Formula & Functional & Remark & Result \\
\hline
amorphous As31Se58Te11 & r2SCAN+rVV10 & a learned potential made the glass & harmonic heat capacity (500 K) 0.295 J/(g K); harmonic heat capacity (600 K) 0.297 J/(g K) \\
a-ZrO$_{2}$-HfO$_{2}$-Nb$_{2}$O$_{5}$-SrO (molar ratio 40.7:29.4:13:16.9) & r2SCAN+rVV10 & a learned potential made the glass & harmonic heat capacity (100 K) 0.163 J/(g K); harmonic heat capacity (150 K) 0.245 J/(g K); harmonic heat capacity (200 K) 0.308 J/(g K); harmonic heat capacity (250 K) 0.354 J/(g K); harmonic heat capacity (300 K) 0.388 J/(g K); harmonic heat capacity (400 K) 0.432 J/(g K) \\
amorphous Si88Ca12 oxynitride with 51% N & r2SCAN+rVV10 & a learned potential made the glass & Cahill-Pohl minimum thermal conductivity at 300 K 1.3 W/(m K); Cahill-Pohl minimum thermal conductivity at high temperature 1.7 W/(m K); longitudinal speed of sound 7.65 km/s; transverse speed of sound 4.38 km/s \\
a-Te$_{85}$Se$_{10}$Ge$_{5}$ & r2SCAN+rVV10 & a learned potential made the glass & density 5.58 g/cm³ \\
a-SnO$_{2}$-Ga$_{2}$O$_{3}$-In$_{2}$O$_{3}$ (22.6 mol% Ga$_{2}$O$_{3}$ and 6.5 mol% In$_{2}$O$_{3}$, balance SnO$_{2}$) & r2SCAN with HSE06's shift & a learned potential made the glass & refractive index at 633 nm 2.035 \\
W$_{78}$Ca$_{22}$ metallic glass & r²SCAN & a learned potential made the glass; the alloy has partly unmixed & harmonic heat capacity (100 K) 0.120 J/(g K); harmonic heat capacity (150 K) 0.141 J/(g K); harmonic heat capacity (200 K) 0.150 J/(g K); harmonic heat capacity (250 K) 0.155 J/(g K); harmonic heat capacity (300 K) 0.158 J/(g K); harmonic heat capacity (400 K) 0.160 J/(g K) \\
amorphous Al39B22Ca20Si19 oxide & r2SCAN with HSE06's shift & a learned potential made the glass & calculated Tauc gap 6.527 eV; refractive index at 633 nm 1.610 \\
a-TiO$_{2}$-PbO (molar ratio 61:39) & r2SCAN+rVV10 & a learned potential made the glass; this method failed its lab check; its conductivities tend to be low & Allen-Feldman thermal conductivity (600 K) 0.816 W/(m K) \\
a-Ta$_{2}$O$_{5}$-Bi$_{2}$O$_{3}$ (molar ratio 71:29) & r2SCAN+rVV10 & a learned potential made the glass; this method failed its lab check; its conductivities tend to be low & Allen-Feldman thermal conductivity at 300 K 0.629 W/(m K); thermal diffusivity at 300 K 0.286 mm²/s \\
a-Ga$_{2}$O$_{3}$-SiO$_{2}$-WO$_{3}$ (molar ratio 34.2:40.3:25.5) & r2SCAN+rVV10 & a learned potential made the glass & Cahill-Pohl minimum thermal conductivity at 300 K 0.76 W/(m K); Cahill-Pohl minimum thermal conductivity at high temperature 0.81 W/(m K); longitudinal speed of sound 3.95 km/s; transverse speed of sound 2.34 km/s \\
a-Se$_{71}$As$_{29}$ & r2SCAN+rVV10 & a learned potential made the glass & harmonic heat capacity (500 K) 0.315 J/(g K); harmonic heat capacity (600 K) 0.317 J/(g K) \\
a-Hf$_{0.85}$Al$_{0.15}$O$_{1.52}$N$_{0.27}$ & r2SCAN with HSE06's shift & a learned potential made the glass & calculated Tauc gap 4.300 eV; refractive index at 633 nm 2.154 \\